compound & system & method & remark & distance from the center of the largest void to the nearest nucleus at 27% strain [Å] & largest lateral slip between neighbouring atoms at 27% strain [Å] \\
\hline
Mg substituting for Cu at the Σ5 (310)[001] symmetric tilt grain boundary in fcc Cu & one Mg atom per 0.20 nm² of boundary, pulled along its normal at 0 K with the lateral lattice held, 40-site bicrystal 3.6 Å across at its narrowest with boundaries 12 Å apart, strain counted from the clean bicrystal's length & r2SCAN & not fully relaxed & 3.3 & 3.2 \\